gaseous P(SiH3)3, name: tris(silyl)phosphine by ωB97X-D3(BJ) → P-Si distance (center to ligand) 2.231 Å, Si-P-Si angle 93 degrees
gaseous P(SiH3)2⁻, singlet, anion of: bis(silyl)phosphorus by ωB97X-D3(BJ) → P-Si distance (center to ligand) 2.172 Å, Si-P-Si angle 92 degrees